First-principles data

LaSb [F-43m] was studied in HSE06 (remark: doubtful: it includes the strain energy of another functional's geometry), where its relative total energy (Pm-3m phase taken as zero) equals 237.2 meV/atom.
uranium arsenide [P63/mmc] (hexagonal wurtzite as starting point) was studied in r²SCAN+SOC (remark: doubtful: it includes the strain energy of another functional's geometry), where its relative total energy (Pm-3m phase taken as zero) equals 133.8 meV/atom.
Pd3Al [Fm-3m] was studied in BLYP (remark: doubtful: it includes the strain energy of another functional's geometry), where its relative total energy (Pm-3m phase taken as zero) equals 10.38 meV/atom.
Within AM05, PbHfS3 [R-3c] (remark: doubtful: it includes the strain energy of another functional's geometry) is found to have a relative total energy (Pm-3m phase taken as zero) of -159.2 meV/atom.
cubic perovskite cesium magnesium fluoride (initialized in the I4/mcm phase) was studied in r²SCAN, where its relative total energy (Pm-3m phase taken as zero) equals 0.00 meV/atom.
CsGaCl3 [Fm-3m] was studied in WC (remark: doubtful: it includes the strain energy of another functional's geometry), where its relative total energy (Pm-3m phase taken as zero) equals -31.76 meV/atom.
trinickel aluminide [I4/mmm] was studied in LDA+SOC (remark: doubtful: it includes the strain energy of another functional's geometry), where its relative total energy (Pm-3m phase taken as zero) equals 27.75 meV/atom.
Ni3Fe [Pmmm] was studied in PBEsol+SOC (remark: doubtful: it includes the strain energy of another functional's geometry), where its relative total energy (Pm-3m phase taken as zero) equals 34.68 meV/atom.
Within LDA, strontium hafnate [P4mm] (remark: doubtful: it includes the strain energy of another functional's geometry) is found to have a relative total energy (Pm-3m phase taken as zero) of -0.65 meV/atom.
Within r²SCAN+rVV10, Si [Cmcm] is found to have a relative total energy (Pm-3m phase taken as zero) of -0.59 meV/atom.